Computed values

Calculations on CH3CHOH* on I-precovered Mo(110), 5.3 I nm⁻² (surface cell area 1.12 nm²) with optB88-vdW//rev-vdW-DF2 (remark: the same calculation in rev-vdW-DF2 missed its lab check on clean surfaces; the layer rearranges into a higher form than its reference, and a lower one may exist) yield a formation energy (against CH4(g), H2O(g) and H2(g)) of 1.83 eV and a change in adsorption energy from the clean surface (positive if weaker) of 0.86 eV.

With r2SCAN, we obtain for V_O defect in the interface region of Al2SiO5 on GaN(0001) (3.3 Å into the amorphous Al2SiO5 from interface 2, the N face, (000-1), of GaN against Al2SiO5, at a site bonded to 1 Al + 1 Si, Fermi level at the VBM of GaN, against O2 molecules) (remark: one site in one model; not checked against measurements) a formation energy (charge 0) of 6.08 eV.

With RPBE//rev-vdW-DF2, we obtain for adsorbed NH2NH on Ru(0001) with preadsorbed CH2CHCH2 at 2.9 per nm² (surface cell area 1.02 nm²) (remark: the same calculation in rev-vdW-DF2 missed its lab check on clean surfaces) a formation energy (against NH3(g) and H2(g)) of 1.68 eV and a change in adsorption energy from the clean surface (positive if weaker) of 0.59 eV.

Calculations on CH3C(O)O adsorbed on Pt(111) with r2SCAN+rVV10//rev-vdW-DF2 (remark: the same calculation in rev-vdW-DF2 missed its lab check) yield a formation energy (against CH4(g), H2O(g) and H2(g)) of 2.05 eV.